compound, symmetry, case, functional, remark, surface formation energy [J/m^2]
rutile tin(IV) oxide, "P4_2/mnm, No. 136", "(110) facet, 13.5 Å film", PET-OMAD-S+D3(BJ) (machine-learned potential), -, 1.48
α-cristobalite germanium(IV) oxide, "P4_12_12, No. 92", "(001) facet, 12.6 Å film", LDA, doubtful: it includes the strain energy of another functional's geometry, 1.72